Computed values

With SevenNet-0 (machine-learned potential), we obtain for AsIn₃S₂ [Immm, orthorhombic] a lowest optical phonon at the zone centre (negative if imaginary) of -65.74 cm⁻¹.
Calculations on MnFeAuC [P2/m] with r²SCAN+rVV10 yield a magnetic moment of 1.18 μB per atom.
Calculations on low cristobalite (silica) ((001) in-plane biaxial strain of +0.5%) with HSE yield a lattice constant a of 5.102 Å, a lattice constant c of 7.099 Å, a density of 2.160 g/cm³, a mean distance to the nearest neighbour of 1.609 Å, a shortest distance from O to its first shell of neighbours of 1.609 Å and a longest distance from O to its first shell of neighbours of 1.609 Å. Measurements on unstrained SiO2 (cristobalite, tetragonal, P41212) find a density of 2.3 g/cm³. Measurements on unstrained SiO2 (α-cristobalite, P41212) find a = 4.97, c = 6.93 Å (298 K).
Calculations on SrCdS2O8 [R-3] with r²SCAN+D4 (remark: without LO-TO splitting) yield a highest zone-center phonon of 1176 cm⁻¹.
Calculations on HfRu₃Zr₂ [P4/mmm, tetragonal] (uniaxially strained by -3% along [001]) with GGA-PBEsol yield a density of states within about 0.2 eV of the Fermi level of 0.306 states/eV per atom, an energy relative to the unstrained cell of 15.20 meV/atom and a uniaxial stress, positive in tension of -9.878 GPa.
Calculations on COZr₂ [R3̄m, rhombohedral] with r²SCAN yield a calculated band gap of 0.00 eV.
Calculations on Pb₃Si [Pmma, orthorhombic] with HSE yield a volume of 35.4 Å³ per atom.
With r²SCAN, we obtain for AgCdCuSiTe₄ [I4̄, tetragonal] an electron effective mass of 0.08 electron masses.